Calculated properties

Calculations on the (10-10) surface of wurtzite BP [P63mc] (8.3 Å film) with WC (remark: doubtful: it includes the strain energy of another functional's geometry) yield a surface energy per unit area of 1.73 J/m².
Calculations on BiAlS3 [No. 156] with DFT (LDA) yield an average volume per atom of 23.0 Å3/atom.
Calculations on the (001) facet of TaW6 [No. 12] (14.0 Å film) with DFT-r2SCAN yield a density of states within about 0.2 eV of the Fermi energy of 0.523 states/eV per atom.
With DFT-PBEsol, we obtain for the (010) facet of CdHg2Te3 [No. 44] (13.8 Å film) a theoretical minimum direct energy gap of 0.564 eV.
Calculations on the (11-20) facet of ordered Cd0.5Hg0.5S [No. 156] (6.3 Å film) with RPBE yield an ionisation energy of 5.87 eV.
Calculations on the (001) facet of FeSi-type RhGe (7.3 Å film) with DFT-PBE (remark: doubtful: it includes the strain energy of another functional's geometry) yield a surface energy per unit area of 1.01 J/m².
Calculations on a neutral Co-on-Al antisite in CoNiCuAl [I-4m2] (32-atom cell, from the pure elements) with DFT-PBEsol yield an E_form of 1.22 eV.
With DFT-PBE, we obtain for the (110) facet of YNbPd [No. 107] (6.8 Å film) a density of states within about 0.2 eV of the Fermi energy of 0.934 states/eV per atom.
Calculations on a neutral Te monovacancy in a sheet of WSeTe (36-atom cell) with DFT-HSE06 (remark: doubtful) yield an ionisation energy of 5.71 eV.
With DFT-PBEsol, we obtain for a neutral Hf monovacancy in ordered Hf0.5Zr0.5 [No. 187] (36-atom cell, Zr-rich) an E_form of 2.29 eV.
With DFT-r2SCAN, we obtain for Cd6ZnHgSe8 [P1] a hole eff. mass (directional harmonic avg.) of 0.226 mₑ and a mixing enthalpy with respect to Pc Cd3ZnSe4 and Pc Cd3HgSe4 of -0.574 meV per atom.
With DFT-PBE, we obtain for ordered HgSe0.4Te0.6 [No. 44] a bulk modulus K of 37 GPa.
With DFT (LDA), we obtain for a neutral N monovacancy in B1 HfN (32-atom cell) a mean outward displacement of first-shell atoms from the defect site of 0.012 angstrom and a maximum atomic displacement in the host lattice of 0.018 angstrom.
Calculations on a neutral Sb vacancy (next to 6 Te) in GeSb2S2Te2 [R3m] (28-atom cell) with HSEsol (remark: doubtful: the moment doesn't fit the electron count, so bands are partly filled on this k-mesh) yield a theoretical width of the largest electronic gap close to EF of 0.492 eV, a theoretical electronic gap between occupied and empty levels of 0.000 eV, a net spin magnetization integrated over the cell of 1.25 μB and a maximum local spin moment of 0.285 μB.
Calculations on the (001) facet of monoclinic GaAlO3 (11.1 Å film) with DFT-PBEsol yield an ionisation energy of 6.70 eV.
Calculations on a freestanding sheet of Tl2Ti2AsPSe10 [No. 8] (1 layer) with DFT (LDA) yield a cleavage energy Ecl of 0.25 J/m².
Calculations on a neutral H interstitial defect in MoSTe [No. 8] (27-atom cell, from the pure elements) with r²SCAN+rVV10 yield an E_form of 1.27 eV.
Calculations on a neutral Zr monovacancy in ordered Hf0.5Zr0.5Mo2 [No. 216] (24-atom cell, from the pure elements) with DFT-PBEsol yield an E_form of 5.76 eV.
Calculations on the (110) facet of BC2N [No. 17] (12.8 Å film) with MS2 yield an ionisation energy of 5.60 eV.
With DFT-PBEsol, we obtain for the (110) facet of Co2FeSi [No. 225] (5.9 Å film) a density of states within about 0.2 eV of the Fermi energy of 0.761 states/eV per atom, a spin polarization P close to the Fermi level of -23.44 % and a maximum local spin moment of 2.851 μB.
With SevenNet-0 (machine-learned potential), we obtain for Zr3NbN4 [No. 221] an average volume per atom of 12.1 Å3/atom.
Calculations on the (110) facet of rocksalt CeS (4.0 Å film) with DFT-PBE yield a work function φ of 2.56 eV. As measured, CeS (phase not stated) has a work function of 3.66 eV (1500 K, thermionic emission).
With HSE06@PBE, we obtain for the (010) facet of Pb2SnS3 [No. 11] (6.3 Å film) a CBM depth below vacuum of 3.74 eV.
Calculations on Ba2CuO2Se [P4/mmm] with DFT-PBE (remark: doubtful) yield a density of states within about 0.4 eV of the Fermi energy of 0.256 states/eV per atom.
Calculations on the (110) facet of ordered PbTe0.5S0.5 [No. 123] (9.4 Å film) with DFT-PBEsol yield a surface energy per unit area of 0.23 J/m².
Calculations on Sb2SeTe2 [R3m] with PET-MAD-S 1.6+D3(BJ) (machine-learned potential) yield an enthalpy of formation of -0.18 eV/atom.
Calculations on KIn3 [No. 225] with RPBE yield a theoretical bandgap of 0.00 eV.
With LAK, we obtain for a neutral Ir monovacancy in C15 YIr2 [No. 227] (24-atom cell, Ir-rich) an E_form of 2.16 eV.
With DFT-r2SCAN, we obtain for the (010) surface of PtPdSi2 [Pmn21] (16.7 Å film) a work function φ of 4.97 eV.
With DFT-PBE, we obtain for the (11-20) facet of ordered Sc0.5Ga0.5N [No. 156] (10.2 Å film) a nearest-neighbor distance averaged over all atoms of 1.966 angstrom, a slab thickness between the outermost nuclei of 8.694 angstrom and a shortest nearest-neighbor distance of 1.872 angstrom.
Calculations on ordered Al0.75In0.25P0.25As0.75 [No. 38] with PW91 yield an average volume per atom of 24.1 Å3/atom.
With PET-OMat-S (machine-learned potential), we obtain for a neutral Ge-on-Si antisite defect (site 1 of 2) in SnGeSiN4 [No. 6] (28-atom cell, from the pure elements) an E_form of 1.99 eV.